Crystal; Space group; Case; Method; Remark; Result
triclinic C12H4I4O2S4; No. 2; biaxially strained by -0.5% in the (100) plane; r²SCAN+rVV10; -; "energy relative to the unstrained cell 0.129 meV/atom; mean in-plane stress, positive in tension -0.166 GPa"
tetragonal AgCrTa2; No. 123; -; r²SCAN; -; volume 16.3 Å³ per atom
rhombohedral O2Y3; No. 166; -; HSE06; -; calculated band gap 0.00 eV
hexagonal InS2Sc; No. 194; biaxially strained by -0.5% in the (10-10) plane; r²SCAN; -; "hole mass (harmonic mean over directions) 0.293 m_e; energy relative to the unstrained cell 0.405 meV/atom; mean in-plane stress, positive in tension -0.581 GPa"
orthorhombic Fe2Mn5; No. 71; -; PBEsol; doubtful; "density 8.860 g/cm³; mean distance to the nearest neighbour 2.436 Å; lattice constant a 2.437 Å; lattice constant b 3.459 Å; lattice constant c 17.18 Å; mean distance from the Mn site to its 12 nearest neighbours 2.447 Å"
rhombohedral Cu6Ir; No. 166; -1% axial strain in the [0001] direction; PBEsol; -; volume 11.8 Å³ per atom
monoclinic Hf2NiPdSi4; No. 6; -; PET-OMat-S (machine-learned potential); -; bulk modulus 135 GPa
tetragonal K2CN2 (potassium cyanamide); No. 139; -; r²SCAN; -; energy of formation -0.58 eV per atom
tetragonal Br5Rb2STa; No. 107; -; HSE06; -; calculated smallest direct gap 2.877 eV
orthorhombic Al2GaPt3Zr3; No. 38; -; MN15-L; -; density of states within about 0.2 eV of the Fermi level 0.327 states/eV per atom
CSe2; Cmce; -; optB88-vdW; doubtful: it relaxed to a cell whose proportions differ from the given one's by over 8%; volume 28.5 Å³ per atom
tetragonal AgIn4Ta5; No. 123; external pressure of 8 GPa; r²SCAN; -; "lattice constant a 2.878 Å; lattice constant c 21.82 Å; density 13.52 g/cm³; mean distance to the nearest neighbour 2.878 Å; shortest distance from Ag to its first shell of neighbours 2.878 Å; longest distance from Ag to its first shell of neighbours 2.886 Å"